Simulation summary

Ti5Si (space group R32), (10-11) surface; r²SCAN; surface energy 2.22 J/m2
orthorhombic MgMn$_{2}$Te$_{3}$ (space group Cmc2$_{1}$); r2SCAN+rVV10; formation energy -0.70 eV/atom